| Formula | Symmetry | Method | Magnetisation [T] |
|---|---|---|---|
| sodium lanthanum plutonium sulfide Na2LaPuS4 | P2/m | r2SCAN meta-GGA | 0.29 |